First-principles data

| compound | system | functional | remark | result |
|---|---|---|---|---|
| α-cristobalite SiO2(101) with 4.9 single silanols per nm² | etch step (*O)2SiF2 + H2O(g) + H2O(g) → (*O)SiF2(OH) + *OH + H2O(g) (H2O breaking the Si-O back bond, with a second H2O as the proton's relay; once the site has reacted with 1 HF), 1.63 nm² cell | rev-vdW-DF2//r2SCAN+rVV10 | not checked against measurements | total adsorption energy of the two co-adsorbed reactants (negative for exothermic adsorption) -1.33 eV; ΣE(isolated products) − ΣE(isolated reactants) -0.15 eV; ΔE_rxn (separated reactants → separated products, best site found) -0.28 eV; reaction energy from separated reactants to adsorbed products -0.73 eV; desorption energy of the gas-phase product 0.58 eV |
| Si(100)-(2×1), with one H on each dimer atom | etch step (*Si)2SiF2 + HF(g) + NH3(g) → (*Si)SiF3 + *SiH + NH3(g) (HF breaking the Si-Si back bond, with NH3 as the proton's relay; once the site has reacted with 1 HF), 1.18 nm² cell | RPBE//r2SCAN+rVV10 | not checked against measurements | total adsorption energy of both molecules before reaction, negative if bound -0.29 eV; energy change of reaction, separated reactants to products after desorption -0.74 eV; reaction energy from the separated reactants to the adsorbed products, before desorption -0.64 eV; E_des of the gaseous product -0.09 eV |
| Si0.5Ge0.5(100) with each Si–Ge dimer capped by OH at Si and H at Ge, alternating sides along the row | etch step (*Ge)(*GeH)(*Si)Si(OH) + HF(g) + H2O(g) → (*Ge)(*GeH)(*Si)SiF + H2O(g) + H2O(g) (HF replacing OH, with H2O as the proton's relay), initial d(Si–O) = 1.66 Å, d(Si–Si) = 2.36 Å, d(Si–Ge) = 2.40 and 2.47 Å at the reacting Si, 1.66 Å bond cleaved, 1.22 nm² supercell | HSE06-D3(BJ)//r2SCAN+rVV10 | not checked against measurements; one random arrangement of the alloy | total adsorption energy of the two co-adsorbed reactants (negative for exothermic adsorption) -1.22 eV; ΣE(isolated products) − ΣE(isolated reactants) -0.36 eV; reaction energy from separated reactants to adsorbed products -1.07 eV; product desorption energy (total for both gas molecules) 0.71 eV |
| dimerized Ge(100)-(2×1) with one terminal Ge-H bond per dimer atom | etch step (*Ge)2(*GeH)GeH + H2O(g) + H2O(g) → (*Ge)2GeH(OH) + *GeH2 + H2O(g) (H2O breaking the Ge-Ge dimer bond, with a second H2O as the proton's relay), A_cell = 1.28 nm² | HSE06-D3(BJ)//r2SCAN+rVV10 with a ωB97M-V cluster correction | not checked against measurements | total adsorption energy of the two co-adsorbed reactants (negative for exothermic adsorption) -0.54 eV; ΣE(isolated products) − ΣE(isolated reactants) 0.03 eV; reaction energy from separated reactants to adsorbed products -0.32 eV; desorption energy of the gas-phase product 0.35 eV |
| NH2/NH3-terminated AlN(0001) (3:1 ratio, one ligand on every top Al) | etch step *Al + *NH2 + HCl(g) + H2O(g) → *Al-Cl + H2O(g) + NH3(g) (HCl turning NH2 into NH3, with H2O as the proton's relay), 1.00 nm² slab cell | RPBE//r2SCAN+rVV10 | not checked against measurements; the polar slab has an unscreened field | total adsorption energy of both molecules before reaction, negative if bound -0.25 eV; energy change of reaction, separated reactants to products after desorption -1.03 eV; reaction energy from the separated reactants to the adsorbed products, before desorption -1.10 eV; ΔE_des for both gaseous products 0.08 eV |
| β-Si3N4(0001) with surface group densities of 6.0 nm⁻² for NH2 and 6.0 nm⁻² for NH | etch step (*N)2(*NH)SiBr + HF(g) + H2O(g) → (*N)2SiBrF···*NH2 + H2O(g) (HF adding across the Si-N back bond (to *NH), with H2O as the proton's relay), A_cell = 1.50 nm² | HSE06-D3(BJ)//r2SCAN+rVV10 | not checked against measurements | total adsorption energy of the two co-adsorbed reactants (negative for exothermic adsorption) -1.12 eV |
| amorphous Al2O3 with 7.2 F per nm² | etch step *AlF2 + *O + HF(g) + H2O(g) → *AlF2-F + *O-H + H2O(g) (HF splitting its H-F bond over AlF2 and O, with H2O as the proton's relay), at a site with one Al that starts bonded to F at 1.65, F at 1.72, O at 1.79 and O at 1.82 Å, 1.11 nm² cell | RPBE//r2SCAN+rVV10 | not checked against measurements; one patch of a glass that a learned potential made; one site of one small amorphous model; the surface is metastable, as it has a lower form | total adsorption energy of the two co-adsorbed reactants (negative for exothermic adsorption) -1.53 eV |
| OH-terminated a-InGaZnO4, 6.9 OH/nm² | etch step *In + *OH + HCl(g) + H2O(g) → *In-Cl + H2O(g) + H2O(g) (HCl turning OH into H2O, with H2O as the proton's relay, with its Cl going to In), 1.16 nm² slab cell | rev-vdW-DF2//r2SCAN+rVV10 | not checked against measurements; one patch of a glass that a learned potential made; the surface is metastable, as it has a lower form | total adsorption energy of both molecules before reaction, negative if bound -0.90 eV; energy change of reaction, separated reactants to products after desorption -0.97 eV; reaction energy from the separated reactants to the adsorbed products, before desorption -2.00 eV; ΔE_des for both gaseous products 1.03 eV |